- clean α-Al₂O₃(0001) surface, S atom (in F3S; bonded to 3 F, and to O of the surface) of reacted SF4 (split into F3S (on O) and F (on Al)), coverage 0.73 per nm²: r2SCAN on r2SCAN+rVV10 geometries (remark: other products may be lower) Bader atomic charge q(S) in the electronic ground state 2.59 e
- copper (Cu) (#225), brittle cleavage along a (111) sheet of S solutes occupying Cu lattice sites, 18.09 S per nm² or 1 per primitive cell of the plane, neutral cell, cut between atomic planes 2.06 Å apart, with S on the relaxed surface after cleaving: DFT-r2SCAN net Bader charge of sulfur -0.15 e, shortest sulfur-copper distance 2.3 Å, height of sulfur relative to the outermost substrate atom 2.30 Å